crystal & case & theory & remark & thermochemical threshold E$_{th}$(0 K) [eV] \\
\hline
gas-phase dissociative ionization e⁻ + Si(SiMe3)F3 → SiF3 + SiMe3⁺ + 2 e⁻ & - & CCSD(T)//ωB97X-D3(BJ) & not checked against measurements & 10.02 \\
gas-phase dissociative electron attachment e⁻ + VCp(OH) → VCp + OH⁻ & - & CCSD(T)//ωB97X-D3(BJ) & not checked against measurements & 3.76 \\
gas-phase dissociative electron attachment e⁻ + Ti(CH2tBu)Cl3 → TiCl3 + CH2tBu⁻ & - & ωB97M-V//ωB97X-D3(BJ) & not checked against measurements & 1.91 \\
gas-phase dissociative ionization e⁻ + B(iPr)3 → B(iPr)2⁺ + iPr + 2 e⁻ & - & ωB97M-V//ωB97X-D3(BJ) & not checked against measurements & 9.72 \\
the gas-phase dissociative ionization e⁻ + VCl3(NiPr2) → VCl2(NiPr2) + Cl⁺ + 2 e⁻ & - & PBE0-D3(BJ)//ωB97X-D3(BJ) & not checked against measurements & 16.25 \\
gas-phase dissociative attachment (e + Cr(CO)$_5$(OH$_2$) → H$_2$O + Cr(CO)$_5$⁻) & - & B2GP-PLYP-D3(BJ)//ωB97X-D3(BJ) & not checked against measurements; spin-contaminated & -0.92 \\
gas-phase dissociative electron attachment e⁻ + RhCp(vtms)(CO) → Rh(vtms)(CO)⁻ + Cp & vtms: vinyltrimethylsilane & ωB97M-V//ωB97X-D3(BJ) & not checked against measurements & 1.83 \\
gas-phase ion-pair formation e⁻ + Co(MeCp)(C4H6) → Co(C4H6)⁺ + MeCp⁻ + e⁻ & ligand: butadiene & B2GP-PLYP-D3(BJ)//ωB97X-D3(BJ) & not checked against measurements & 9.57 \\
gas-phase dissociative ionization e⁻ + nacnac → CH3NC(CH3)CHCCH3⁺ (rearranged) + NMe + 2 e⁻ & parent molecule: the neutral radical of the N,N'-dimethyl-2,4-pentanediiminato ligand & CCSD(T)//ωB97X-D3(BJ) & not checked against measurements & 9.29 \\
gas-phase dissociative electron attachment e⁻ + Ni(MeCp)H → NiH + MeCp⁻ & - & CCSD(T)//ωB97X-D3(BJ) & not checked against measurements & 1.46 \\
gas-phase dissociative electron attachment e⁻ + Ni(vtms)(CO)3 → Ni(CO)3⁻ + SiMe3(vinyl) & vtms: vinyltrimethylsilane & B2GP-PLYP-D3(BJ)//ωB97X-D3(BJ) & not checked against measurements; spin-contaminated & 0.41 \\
gas-phase dissociative ionization e⁻ + Ta(NtBu)(OH) → Ta(NtBu) + OH⁺ + 2 e⁻ & - & CCSD(T)//ωB97X-D3(BJ) & not checked against measurements & 18.04 \\
the gas-phase ion-pair formation e⁻ + SnCl2(NMe2)2 → SnCl2(NMe2)⁻ + NMe2⁺ (rearranged) + e⁻ & - & r²SCAN-D4//ωB97X-D3(BJ) & not checked against measurements & 4.82 \\
gas-phase ion-pair formation e⁻ + TeMe(NiPr2) → TeMe⁻ + NiPr2⁺ (rearranged) + e⁻ & - & r²SCAN-D4//ωB97X-D3(BJ) & not checked against measurements & 4.58 \\
gas-phase dissociative ionization e⁻ + SbMe2(tBu) → SbMe2⁺ + tBu + 2 e⁻ & - & ωB97M-V//ωB97X-D3(BJ) & not checked against measurements & 9.63 \\
gas-phase dissociative electron attachment e⁻ + Ti(NMe2)3(SMe) → Ti(NMe2)3 + SMe⁻ & - & PBE0-D3(BJ)//ωB97X-D3(BJ) & not checked against measurements & 1.62 \\